With r²SCAN, we obtain for BaSiH2 (space group Pnma) a ρ of 3.80 g/cm^3, a cohesive energy Ec of 3.29 eV per atom and a DOS at the Fermi level of 0.045 per eV per atom.
Calculations on K6NiCrS6 (space group Cm) with r²SCAN yield a ρ of 2.27 g/cm^3, a signed distance to the hull of all other phases (positive above) of 18 meV/atom and a cohesive energy Ec of 3.37 eV per atom.
With r²SCAN, we obtain for SrCoN (space group P42/mmc) a ρ of 5.26 g/cm^3, a signed distance to the hull of all other phases (positive above) of -14 meV/atom, a cohesive energy Ec of 4.35 eV per atom and a DOS at the Fermi level of 0.06 per eV per atom.
Calculations on CsIrSe2 (space group P63/mmc) with GGA-PBE yield a ρ of 7.62 g/cm^3 and a cohesive energy Ec of 3.89 eV per atom.
Calculations on K2Ge2O5 (space group R3) with r²SCAN yield a ρ of 3.58 g/cm^3, a signed distance to the hull of all other phases (positive above) of 33 meV/atom and a cohesive energy Ec of 4.52 eV per atom.
With r²SCAN, we obtain for LuRh4B4 (space group P42/nmc) a ρ of 10.14 g/cm^3, a signed distance to the hull of all other phases (positive above) of 21 meV/atom, a cohesive energy Ec of 6.27 eV per atom and a DOS at the Fermi level of 0.44 per eV per atom.
With r²SCAN, we obtain for ScMgNiAl (space group C2/m) a ρ of 3.72 g/cm^3, a signed distance to the hull of all other phases (positive above) of 71 meV/atom, a cohesive energy Ec of 3.90 eV per atom and a DOS at the Fermi level of 0.59 per eV per atom.
Calculations on the Nb-Tc-Au compound Nb6TcAu (space group Pm-3) with r²SCAN yield a ρ of 10.13 g/cm^3, a cohesive energy Ec of 6.20 eV per atom and a DOS at the Fermi level of 0.84 per eV per atom.
With r²SCAN, we obtain for rubidium hafnium oxide (Rb4Hf3O8) (space group R-3m) a ρ of 6.93 g/cm^3, a signed distance to the hull of all other phases (positive above) of 208 meV/atom and a cohesive energy Ec of 5.71 eV per atom.
Calculations on Os3Sn7 (space group Im-3m) with GGA-PBE yield a ρ of 10.84 g/cm^3, a signed distance to the hull of all other phases (positive above) of 43 meV/atom, a cohesive energy Ec of 4.70 eV per atom and a DOS at the Fermi level of 0.58 per eV per atom.
Calculations on barium copper uranium oxide (Ba2CuUO6) (space group I4/m) with r²SCAN yield a ρ of 7.51 g/cm^3, a signed distance to the hull of all other phases (positive above) of 19 meV/atom and a cohesive energy Ec of 5.88 eV per atom.
Calculations on the Ba-Pd-Bi compound BaPd2Bi2 (space group P21/m) with r²SCAN yield a ρ of 9.62 g/cm^3, a signed distance to the hull of all other phases (positive above) of -60 meV/atom, a cohesive energy Ec of 3.66 eV per atom and a DOS at the Fermi level of 0.50 per eV per atom.
Calculations on Na5BaBi2 (space group I41/amd) with r²SCAN yield a ρ of 4.53 g/cm^3, a signed distance to the hull of all other phases (positive above) of 139 meV/atom, a cohesive energy Ec of 1.98 eV per atom and a DOS at the Fermi level of 0.36 per eV per atom.
Calculations on tin bromide (SnBr2) (space group Pnnm) with r2SCAN+rVV10 yield a ρ of 4.47 g/cm^3, a signed distance to the hull of all other phases (positive above) of 55 meV/atom and a cohesive energy Ec of 2.92 eV per atom. When SnBr2 (Pnma) is measured, the density is 4.923 g/cm³ and the cohesive energy is 2.71 eV per atom (heats of formation).
With r²SCAN, we obtain for antiperovskite Mg3SbN a ρ of 4.23 g/cm^3, a signed distance to the hull of all other phases (positive above) of -37 meV/atom and a cohesive energy Ec of 3.25 eV per atom.
With r2SCAN+U, we obtain for nickel fluoride (NiF3) (space group C2/c) a ρ of 4.50 g/cm^3 and a DOS at the Fermi level of 0.034 per eV per atom.